Crystal  Space group  Method  Temperature coefficient of resistivity at room temperature [% per K]  Volume resistivity at 77 K [μΩ cm]  300 K resistivity of a 8 nm line along the most conductive of the three axes [μΩ cm]  Current-weighted MFP at room temperature [nm]  Drude relaxation time at room temperature [fs]  Electronic part of the thermal conductivity at room temperature derived from the electrical resistivity via the W–F law [W m⁻¹ K⁻¹]
Y-Co-Ga compound Y₂CoGa₈  P4/mmm  r2SCAN meta-GGA  0.35  3.9  27  6.9  8.8  34
ordered W₀.₇₅Mo₀.₂₅  P4/mmm  PBEsol+SOC  0.37  0.74  16  16  16  120
La-In-Ga compound La₃InGa₂  P4/mmm  r2SCAN meta-GGA  0.34  11  75  8.6  9.6  15
V₂CAs MAX phase  -  r2SCAN meta-GGA  0.44  2.0  32  4.4  10  25
Ba-Ir-Sn compound Ba₃Ir₄Sn₄  I-43m  r2SCAN meta-GGA  0.35  16  120  4.2  9.5  9.2
BaIn2  Imma  r2SCAN meta-GGA  0.34  9.5  64  14  23  16
Nb4GaC2  R-3m  r2SCAN meta-GGA  0.40  3.3  43  6.2  9.6  28
zirconium molybdenum phosphide (ZrMoP)  P-62m  r2SCAN meta-GGA  0.39  5.6  51  6.0  16  14
Zr-Pt-Cu compound ZrPtCu₄  F-43m  PBEsol+SOC  0.36  5.1  68  13  32  25
rocksalt hafnium mononitride  -  r2SCAN meta-GGA  0.40  2.3  22  4.4  3.6  47
Rh₂ThB₂C  I4/mmm  PBEsol+SOC  0.42  1.6  26  15  21  58
Sc-Mg-Ir-In compound Sc₂MgIr₄In  P4/mmm  r2SCAN meta-GGA  0.36  0.94  14  26  30  130